First-principles data

[r2SCAN ΔSCF on r2SCAN+rVV10 geometries] a-Al₂O₃ (7.2 OH/nm²), surface Al atom (bonded to 4 O, and to Cl of the adsorbate; 1.5 Å below the adsorbate-free surface's top heavy atom) beside reacted SiHCl3 (split into Cl2H2OSi (with OH from the slab, with no bond to the surface) and Cl (on Al)), surface coverage 0.90 nm⁻² (remark: its lab check passed, but had no case like this; one small patch, and a learned potential made the glass; the surface is metastable, as it has a lower form; its calibration, in a metal, may not carry over; other products may be lower): EB(Al 2p3/2) (adsorbate-free surface E_vac = 0, calibrated to one experimental line) = 79.30 eV